Simulation summary

We ran r²SCAN on r²SCAN+rVV10 geometries on one H2 molecule in ZnSnO₃ (amorphous) (lowest-energy solute site in one amorphous cell, centred 2.32 Å from the nearest atom of the solute-free host, minimum solute–host separation r(H–O) = 2.23 Å) (remark: not checked against measurements; a learned potential made the glass; for the intact gas, which may also react with the glass) and found that its incorporation energy relative to the isolated gas species (negative if bound) is 0.39 eV.
We ran optB88-vdW on rev-vdW-DF2 geometries on an ordered monolayer of the thiol C11H25NS (R-SH → RS* + ½ H2, R = 11-aminoundecyl) on pristine NiAl(110) (packing density 4.33 molecules/nm², 1 per supercell) (remark: not checked against measurements; noisy by about 0.05 eV) and found that its work function of the bare surface is 4.92 eV.
When the reaction PH3(g) → PH2* + H* (dissociative adsorption) at two neighbouring top atoms (bare Si and bare Si) on otherwise H-covered 4H-SiC(0001) (0.98 nm² cell) is calculated with r²SCAN+rVV10 (remark: this method missed its lab check on barriers; a spin crossing wasn't calculated; its electronic state is in doubt), the apparent activation energy (TS relative to the separated reactants) is -0.94 eV.
When the reaction (CH3)2NNH2* → CH3N(CH2)NH2* + H* on Mo(110) precovered with 10.7 F per nm² (1.12 nm² cell) is calculated with rev-vdW-DF2 (remark: the layer has a lower arrangement that the search missed; the barrier may be too high, as the path starts above the reactants' lowest state; the layer rearranges into a higher form than its reference, and a lower one may exist), the transition-state C–H bond length for the bond being broken is 1.46 Å, the imaginary frequency of the transition state (magnitude, rigid slab) is 947 cm^-1, the q_Bader(ads) at the TS is -0.11 e and the ΔZPE‡ (forward) is -0.18 eV.
We ran TASK on C replacing Si near the SiO₂/4H-SiC interfaces on both polar faces (model 3) (SiC side of interface 2 between C-face 4H-SiC(0001̄) and SiO₂, depth 1.6 Å, site with bonds to 4 C) (remark: one site in one model; the same calculation in HSE06 missed its lab check) and found that its Hubbard U of the defect level, U_eff, with q = +1 as the middle charge state is 0.02 eV and its Hubbard U of the defect level, U_eff, with q = 0 as the middle charge state is 3.09 eV.
When an O atom (neighbours Ga at 1.82 Å (which has 4 O), Zn at 1.94 Å (4 O), In at 2.08 Å (5 O)) in amorphous In-Ga-Zn oxide (In:Ga:Zn = 1:3:2) (defect-free, quenched sample 5, 1 eV broadening, energy scale calibrated to ZnO's measured peak) is calculated with LAK with a full core hole on r²SCAN geometries (remark: not checked against measurements; a learned potential made the glass), the absorption cross-section at the only O K-edge peak is 1.20 Mb.
We ran r2SCAN meta-GGA on (111) cleavage through a layer of substitutional Mn on Cu sites in copper [Fm3̄m] (1 Mn per primitive in-plane unit cell (planar density 18.09 × 10¹⁴ cm⁻²), electrically neutral cell, fracture plane between layers originally 2.06 Å apart) and found that its rigid decohesion energy at an opening of 0.25 Å is 0.286 J/m^2, its rigid decohesion energy at an opening of 0.45 Å is 0.727 J/m^2, its rigid decohesion energy at an opening of 0.5 Å is 0.847 J/m^2, its rigid decohesion energy at an opening of 0.65 Å is 1.200 J/m^2, its rigid decohesion energy at an opening of 0.9 Å is 1.736 J/m^2 and its rigid decohesion energy at an opening of 1.4 Å is 2.505 J/m^2.
We ran r²SCAN with half a core hole on an O atom (neighbours Zn at 2.04 Å (which has 4 O), Ga at 2.06 Å (5 O), In at 2.08 Å (6 O), Zn at 2.13 Å (5 O)) in amorphous 2:1:3 indium-gallium-zinc oxide (defect-free, melt-quenched sample 6, broadened by 1 eV, energy scale aligned to the experimental peak of ZnO) (remark: such values missed their lab check; a learned potential made the glass) and found that its X-ray absorption onset E_onset at the O K edge (0.25 Mb criterion) is 531.48 eV, its spectral centroid Ec of the oxygen K-edge absorption in the range 528 to 548 eV is 538.52 eV, its position of the 1st of 2 absorption peaks at the O K edge is 536.0 eV and its hν at the 2nd of 2 O K-edge absorption maxima is 539.5 eV.
When interstitial Ir in amorphous GeO₂ (net charge 0, mean of the cells) is calculated with r2SCAN meta-GGA (remark: not checked against measurements; a learned potential made the glass), the ΔE‡ for 10 Å migration from the lowest-energy site is 2.40 eV.
We ran optB86b-vdW on a 5-layer WSe₂ polytype stacked AbA BaB CbC BcB CbC (anion sites in capitals, lettered from the bottom) (stacking listed bottom to top, anions in uppercase) (remark: not checked against measurements; sensitive to the choice of valence shells) and found that its layer-layer binding energy per vdW interface is 25.28 meV/Å^2.
We ran DFT (PBEsol) on the band of the twist of CH2 bonded to C and Ru (mixed with the rock of CH2 bonded to C and Ru; 2 modes per cell) at the reacting site after the step O-H* + Ru(EtCp)(dmpd) → O-Ru(dmpd)* + EtCpH (dmpd = 2,4-dimethylpentadienyl) on hydroxylated α-cristobalite SiO₂(101) (single silanols, 4.9 OH/nm²) (A_cell = 1.6 nm²) (remark: not checked against measurements; the product may have lower forms) and found that its integrated IR absorption intensity per cell, polarised along the surface normal is 0.7 km/mol.
We ran RPBE//r²SCAN+rVV10 on the reaction O-H* + O-Zr(NMe2)3* → (O)2Zr(NMe2)2* + HNMe2 (later ligand exchange; following O-H* + Zr(NMe2)4 → O-Zr(NMe2)3* + HNMe2; the grafted Zr is bonded to two O of the surface) on hydroxylated m-HfO₂(1̄11) with 2.3 terminal and 2.3 bridging OH groups per nm² (lateral cell area of 1.31 nm²) (remark: r2SCAN+rVV10 missed its lab check on barriers; other bonds change too; the path ends above the lowest product, and the step's own rise may be far lower) and found that its energetic span δE, max(Ej − Ei) with state j after state i, desorption included is 1.35 eV.
When thermal ALD of Al₃Sc on Al/Sc-terminated Al₃Sc(111) using ScI₃ and then Al(CH₃)₃ (doses: 10 Pa for 2 s then 100 Pa for 10 s, with 5 s purges) is calculated with a mean-field microkinetic model on rev-vdW-DF2 (worse than guessing on published processes) (remark: this model missed its lab check; saturation is unsure, as dense layers rebuild the surface; no growth of Al3Sc, with solid C favoured; that may be false, as this functional puts deposition too far uphill; the co-reactant alone keeps depositing its own metal; not yet steady), the net Al GPC at 400 °C is 0.60 atoms/nm².
We ran r²SCAN+rVV10 on rev-vdW-DF2 geometries on an ordered monolayer of the phosphonic acid C11H23O3P (R-PO(OH)2 → RPO3H* + ½ H2, R = undec-10-enyl) on adsorbate-free Rh(111) surface (packing density 3.22 molecules/nm², 1 per supercell) (remark: not checked against measurements) and found that its monolayer formation energy per molecule from the uncoated substrate and the vapor (negative values favorable) is -2.55 eV and its work function of the bare surface is 5.26 eV.
We ran optB88-vdW//rev-vdW-DF2 on SiHI₂* on Si-terminated IrSi(011) (b < a < c) at a preadsorbed F coverage of 5.1 nm⁻² (lateral cell area: 1.57 nm²) (remark: the same calculation in rev-vdW-DF2 missed its lab check on clean surfaces) and found that its ΔEf (vs. HI(g), SiH₄(g), H₂(g)) is -3.31 eV.
When a shorted capacitor of wurtzite Al0.67Sc0.33N (0001) between Ti-ended TiN(111) electrodes (8 cation planes thick, ordered alloy with zigzag chains of the rarer cation, rock-salt TiN strained to fit the film, abrupt single-domain model, with 1 N removed and 1 O added for each outermost cation at its top interface, polarized away from the top interface, at the interface that the polarization points away from) is calculated with r²SCAN+rVV10 (remark: not checked against measurements; the electrode is strained by up to 5.6%), the density of atomic contacts across the interface between film-side Al and electrode-side Ti is 21.7 per nm², the shortest contact distance between film Al and electrode Ti atoms is 2.89 Å and the average Al(film)–Ti(electrode) contact distance is 2.98 Å.